Simulation summary

According to r2SCAN and r2SCAN+rVV10, AgGeInSe₄ in I4̄, #82 (remark: signs depend on the cell's orientation) has a linear EO (Pockels) coefficient r41 of 6.11 pm/V, a linear EO (Pockels) coefficient r63 of 3.73 pm/V, a linear EO (Pockels) coefficient r51 of -1.59 pm/V and a linear EO (Pockels) coefficient r13 of -1.30 pm/V.

At the r2SCAN+rVV10 level, Ba(OH)₂·H₂O in Pmc2₁, #26 shows a pressure derivative of the highest mode frequency of 4.7 cm-1/GPa, a mode gamma of the highest-energy phonon of 0.05 and a bulk modulus B of 39 GPa.

At the DFT (r2SCAN) level, CdN₃O₆Rb in R3, #146 (remark: signs depend on the cell's orientation) shows a piezoelectric modulus d11 of 6.2 pC/N, a piezoelectric modulus d14 of -2.0 pC/N, a piezoelectric modulus d15 of -2.4 pC/N, a piezoelectric modulus d22 of 0.8 pC/N, a piezoelectric modulus d31 of -0.9 pC/N and a piezoelectric modulus d33 of 0.8 pC/N.

At the r2SCAN + SOC level, electrons in copper indium aluminum selenide Cu₂InAlSe₄ in I4̄2m, #121 (remark: The undoped crystal's own electrons and holes change the coefficient by 10 μV/K or more up to 10¹⁸ per cm³ at 600 K and up to 10¹⁹ at 900 K, and the second set's often at heavier doping and lower temperature too. Those values hang on the gap, and on giving electrons and holes the same relaxation time. r2SCAN usually makes a gap too narrow. HSE06 gives these bands a gap of 1.14 eV) shows a (S²σ/τ)_max at room temperature of 1.4 ×10¹⁰ W/(m K² s), a (S²σ/τ)_max at T = 600 K of 6.6 ×10¹⁰ W/(m K² s) and a (S²σ/τ)_max at T = 900 K of 16 ×10¹⁰ W/(m K² s).

According to HSE06 + SOC, electrons in ordered ZnSe₀.₇₅S₀.₂₅ in R3m, #160 has a Seebeck coefficient S at T = 600 K and doping concentration 1e+18 cm⁻³ of -346 μV/K, a Seebeck coefficient S at T = 600 K and doping concentration 1e+19 cm⁻³ of -164 μV/K and a Seebeck coefficient S at T = 600 K and doping concentration 1e+20 cm⁻³ of -49 μV/K.

At the r2SCAN+rVV10 level, K4ZnP2 in R-3m shows a maximum phonon frequency of 449 1/cm, a frequency of the uppermost LO branch as q → 0 of 449 1/cm, an average phonon frequency of 136 1/cm, a Debye temperature from the mean lattice vibrational frequency of 261 K, a largest gap in the vibrational density of states (VDOS) of 143 1/cm and a zero-point energy correction of 25.3 meV per atom.

According to r2SCAN+U, La3MoO6 in R-3 (remark: without LO-TO splitting) has a top zone-centre optical mode of 565 1/cm.

According to HSE06 + SOC, ordered Hg₀.₂₅Cd₀.₇₅Te in P4̄3m, #215 has an intrinsic Seebeck coefficient at 600 K with DOS scattering of -676 μV/K and an intrinsic Seebeck coefficient at 900 K with DOS scattering of -446 μV/K.

According to DFT (r2SCAN), the gadolinium molybdenum nitride GdMoN₃ in C2/c, #15 (at T = 300 K) has an a-axis lattice thermal conductivity of 4.3 W/(m K), a b-axis lattice thermal conductivity of 3.3 W/(m K) and a phonon thermal conductivity parallel to c of 6.4 W/(m K).

According to r2SCAN+rVV10, the cesium gold telluride CsAuTe in Pmma, #51 has a vib. free energy (50 K) of 10 meV per atom, a vib. free energy (100 K) of -2 meV per atom, a vib. free energy (200 K) of -42 meV per atom, a vib. free energy (298 K) of -94 meV per atom, a vib. free energy (600 K) of -298 meV per atom and a vib. free energy (1000 K) of -629 meV per atom.

According to HSE06 + SOC, electrons in BaMgSiS4 in P21/m has a Seebeck coefficient S at T = 600 K and doping concentration 1e+18 cm⁻³ of -702 μV/K, a Seebeck coefficient S at T = 600 K and doping concentration 1e+19 cm⁻³ of -504 μV/K, a Seebeck coefficient S at T = 600 K and doping concentration 1e+20 cm⁻³ of -308 μV/K and a Seebeck coefficient S at T = 600 K and doping concentration 1e+21 cm⁻³ of -125 μV/K.

At the r2SCAN + SOC level, holes in ZnGeF₆ (zinc fluorogermanate) in R3̄, #148 (remark: The holes are so heavy that they may hop rather than move in bands, which the calculation assumes) shows a (S²σ/τ)_max at room temperature of 29 ×10¹⁰ W/(m K² s), a (S²σ/τ)_max at T = 600 K of 27 ×10¹⁰ W/(m K² s) and a (S²σ/τ)_max at T = 900 K of 22 ×10¹⁰ W/(m K² s).

At the r2SCAN + SOC level, holes in Ca3As2P in P-62m (remark: The undoped crystal's own electrons and holes change the coefficient by 10 μV/K or more up to 10¹⁹ per cm³ at 300 K, up to 10²⁰ at 600 K and up to 10²⁰ at 900 K, and the second set's often at heavier doping and lower temperature too. Those values, of which some even have their sign reversed, hang on the gap, and on giving electrons and holes the same relaxation time. r2SCAN usually makes a gap too narrow. HSE06 gives these bands a gap of 0.37 eV) shows a Seebeck coefficient S at room temperature and doping concentration 1e+18 cm⁻³ of -143 μV/K, a Seebeck coefficient S at room temperature and doping concentration 1e+19 cm⁻³ of 146 μV/K, a Seebeck coefficient S at room temperature and doping concentration 1e+20 cm⁻³ of 87 μV/K and a Seebeck coefficient S at room temperature and doping concentration 1e+21 cm⁻³ of 30 μV/K.

At the HSE06 + SOC level, holes in CaCl₂·2H₂O in Pbcn, #60 shows a Seebeck coefficient S at room temperature and doping concentration 1e+18 cm⁻³ of 785 μV/K, a Seebeck coefficient S at room temperature and doping concentration 1e+19 cm⁻³ of 586 μV/K, a Seebeck coefficient S at room temperature and doping concentration 1e+20 cm⁻³ of 388 μV/K and a Seebeck coefficient S at room temperature and doping concentration 1e+21 cm⁻³ of 190 μV/K.

At the DFT (r2SCAN) level, the chromium manganese arsenide CrMnAs in P4/nmm, #129 shows a relative change in cell parameter a (%) for a relative volume change of 1% of 0.42 and a percentage change in lattice constant c for a volume change of 1% of 0.15.

According to r2SCAN+rVV10, AgIn₃Sb₂Te₂ in P4̄m2, #115 (at T = 300 K) has an a-axis lattice thermal conductivity of 3.0 W/(m K), a b-axis lattice thermal conductivity of 3.0 W/(m K) and a phonon thermal conductivity parallel to c of 1.8 W/(m K).